Calculated properties

DFT (LDA) predicts that trigonal Hf2 Te6 Ti1 (P-3m1, No. 164) has an electronic DOS in a window of about ±0.2 eV centered on the Fermi energy of 0.398 states/eV per atom.
DFT (PBEsol) predicts that hexagonal Nb1 Te4 W1 (P-6m2, No. 187) (-2% biaxial strain in the (0001) plane) has an electronic DOS in a window of about ±0.2 eV centered on the Fermi energy of 0.680 states/eV per atom.
DFT (PBEsol) predicts that Mo4RuCo (R-3m) (at 3 GPa) has an electronic DOS in a window of about ±0.2 eV centered on the Fermi energy of 1.329 states/eV per atom.
PBEsol+U predicts that trigonal copper gallium oxide (P3m1, No. 156) (at 4 GPa) has an electronic DOS in a window of about ±0.2 eV centered on the Fermi energy of 0.252 states/eV per atom, a ⟨vF⟩ of 1.540 10⁵ m/s, a spin polarization near the Fermi level of -37.57 % and a max. atomic spin moment ms of 0.078 Bohr magnetons.